DFT results

compound & space group & system & functional & result \\
\hline
V2Cr3 & I4/mmm & -2% biaxial strain in the (001) plane & DFT-PBEsol & density of states N(E) averaged over approximately EF ± 0.2 eV 0.626 states/eV per atom; strain-induced change in total energy 16.08 meV per atom; direction-averaged in-plane stress σip (positive for tension) -10.86 GPa \\
hexagonal RuNi5Cu2 & P-6m2, #187 & at 10 GPa & DFT-PBEsol & density of states N(E) averaged over approximately EF ± 0.2 eV 1.558 states/eV per atom; spin polarization near EF -63.19 %; maximum atom-resolved spin moment 0.698 Bohr magnetons \\
hexagonal HfNi6Zn & P-6m2, #187 & - & OFR2 & density of states N(E) averaged over approximately EF ± 0.2 eV 1.010 states/eV per atom; spin polarization near EF -32.71 %; maximum atom-resolved spin moment 0.126 Bohr magnetons \\
hexagonal Ti2S & P63/mmc, #194 & on the lattice of Hf2S & DFT-HSE06 & density of states N(E) averaged over approximately EF ± 0.2 eV 0.580 states/eV per atom \\
C54 TiGe2 & Fddd, #70 & +1% uniaxial strain along [100] & DFT-HSE06 & density of states N(E) averaged over approximately EF ± 0.2 eV 0.268 states/eV per atom; strain-induced change in total energy 0.916 meV per atom; longitudinal stress in uniaxial tension (+) or compression (−) 2.071 GPa \\
MnAl2B2 & P4/mbm & - & DFT-PBEsol & density of states N(E) averaged over approximately EF ± 0.2 eV 0.553 states/eV per atom; spin polarization near EF -27.13 %; GH 131.1 GPa; VRH-averaged elastic modulus E 323.5 GPa; C11 430.1 GPa; C12 106.5 GPa \\
A15 Mo3Al & Pm-3n, #223 & +2% uniaxial strain along [111] & r²SCAN+rVV10 & density of states N(E) averaged over approximately EF ± 0.2 eV 0.453 states/eV per atom \\
Ca2Cu3PdGe2P2 & C2 & - & vdW-DF-C09 & density of states N(E) averaged over approximately EF ± 0.2 eV 0.267 states/eV per atom \\
rhombohedral Al3S2 & R-3m, #166 & - & BEEF-vdW & density of states N(E) averaged over approximately EF ± 0.2 eV 0.407 states/eV per atom \\
WMoIr2Co4 & Amm2 & -1% biaxial strain in the (001) plane & DFT-PBEsol & density of states N(E) averaged over approximately EF ± 0.2 eV 0.789 states/eV per atom; spin polarization near EF 4.07 %; maximum atom-resolved spin moment 0.406 Bohr magnetons; strain-induced change in total energy 4.640 meV per atom; direction-averaged in-plane stress σip (positive for tension) -6.107 GPa \\
tetragonal Ni5GaP & P4/mmm, #123 & -1.6% biaxial strain in the (100) plane & r²SCAN+rVV10 & density of states N(E) averaged over approximately EF ± 0.2 eV 0.163 states/eV per atom; strain-induced change in total energy 6.193 meV per atom; direction-averaged in-plane stress σip (positive for tension) -5.737 GPa \\
orthorhombic Ta2Al3 & Cmcm, #63 & - & DFT-PBEsol & density of states N(E) averaged over approximately EF ± 0.2 eV 0.586 states/eV per atom \\